Calculations on the (010) surface of PuCoC2 (Amm2) (4.5 Å film) with r2SCAN+SOC (remark: doubtful) yield a magnetization M of 1.16 μB per atom.
Calculations on a (100) slab of Sr2Fe2OSe2F2 (I4/mmm) (8.0 Å film) with PBEsol yield a magnetization M of 0.77 μB per atom.
With LDA, we obtain for a (11-20) slab of U2SbN2 (P-3m1) (3.8 Å film) a magnetization M of 0.58 μB per atom.
With PBEsol, we obtain for the (0001) surface of ErH3O3 (P63/m) (3.5 Å film) (remark: not the ground state) a magnetization M of 0.43 μB per atom.
With r2SCAN, we obtain for a (001) slab of vanadium monoxide (P4/nmm) (8.9 Å film) (remark: doubtful: this method may have relaxed the cell to another structure than the given one) a magnetization M of 1.43 μB per atom.
Calculations on the (100) surface of SrRhCoAs2 (I-4m2) (3.9 Å film) with HSE12 yield a magnetization M of 0.40 μB per atom.
With HISS, we obtain for an atomically thin sheet of CoC4N2H4Cl2 (Cmmm) (1 layer) a magnetization M of 0.23 μB per atom.
Calculations on the (101) surface of FeRh5Pt4 (P4/mmm) (10.7 Å film) with r2SCAN (remark: not the ground state; doubtful) yield a magnetization M of 0.59 μB per atom.
Calculations on a (001) slab of CsVSe2 (C2/c) (8.0 Å film) with PBEsol yield a magnetization M of 0.34 μB per atom.
With PBEsol+SOC, we obtain for ErNiC2 (Amm2) a magnetization M of 0.61 μB per atom.
With r2SCAN+rVV10, we obtain for a (11-20) slab of BaMnPtO6 (P312) (7.7 Å film) a magnetization M of 0.26 μB per atom.
With HSE06, we obtain for DyAgSi (P-62m) a magnetization M of 1.68 μB per atom.
Calculations on the (11-20) surface of KMnSbI6 (P312) (15.1 Å film) with HISS yield a magnetization M of 0.56 μB per atom.
With PBEsol, we obtain for a (001) slab of perovskite manganese titanate (10.2 Å film) (remark: not the ground state) a magnetization M of 1.00 μB per atom.
With vdW-DF, we obtain for a (110) slab of VInF3 (C2/m) (11.1 Å film) a magnetization M of 0.51 μB per atom.
Calculations on a (001) slab of FrVTe2 (C2/c) (5.6 Å film) with r2SCAN yield a magnetization M of 0.50 μB per atom.
With rVV10, we obtain for HfFe5 (F-43m) a magnetization M of 1.73 μB per atom.
Calculations on a (100) slab of Fe5Rh (C2/m) (4.3 Å film) with HSE06 yield a magnetization M of 2.85 μB per atom.
Calculations on RhNi4Cu4 (I4/mmm) with HSE06 (remark: doubtful: the run may have ended in a false, metastable or unconverged electronic or spin state) yield a magnetization M of 0.38 μB per atom.
With HSE06, we obtain for a (11-20) slab of CoNi2Cu (R-3m) (3.7 Å film) (remark: doubtful: the run may have ended in a false, metastable or unconverged electronic or spin state) a magnetization M of 0.93 μB per atom.
With HSE06, we obtain for a (010) slab of MnAl2 (Fddd) (5.9 Å film) a magnetization M of 1.01 μB per atom.
Calculations on the (001) surface of Ru2CoAl2 (I4/mmm) (14.0 Å film) with HSE06 yield a magnetization M of 0.60 μB per atom.
With r2SCAN, we obtain for the (100) surface of Ti2VO6 (Pnnm) (9.3 Å film) a magnetization M of 0.11 μB per atom.
With BEEF-vdW, we obtain for potassium manganese chloride (P4/mbm) (remark: not the ground state) a magnetization M of 1.00 μB per atom.